Calculated properties

Calculations on the product complex of the gas-phase oxygen transfer Rh(acac) + N2O → RhO(acac) + N2 (triplet; acac: acetylacetonate) with ωB97X-D3(BJ) yield a Rh–N bond length (additional bond between the reactants) of 2.04 Å, a Mayer bond order (MBO) of the additional Rh–N bond linking the reactants of 0.44, a net Hirshfeld charge on the first reactant moiety of 0.20 e and a net spin population (α − β) on the first reactant moiety of 1.03.

With PBE0-D3(BJ), we obtain for gaseous Rh(Me-amd)(CO)2 (Me-amd: N,N'-dimethylacetamidinato) a Rh-N bond length (central atom to ligand) of 2.067 Å, a Rh-C bond length (central atom to ligand) of 1.846 Å, a q(Rh) of the central atom, IAO of 0.45 e and a net Bader charge on the Rh center of 0.65 e.